Computed values

lone Hf ad-atom on Ir(111) by r2SCAN+rVV10 -> adatom–Ir bond length (shortest) at the most stable site 2.48 Å, adsorption height at the most stable site, measured from the clean surface's topmost atom 1.92 Å, net Bader charge at the lowest-energy adsorption site 1.47 e, abs(ms) of the adatom from Hirshfeld partitioning, lowest-energy adsorption site 0.00 μ_B, relative energy of the hcp site with respect to the fcc site -0.268 eV